Computed values

Ru3CuAl4 [Pmmm] by AM05 -> volume 13.1 Å³/atom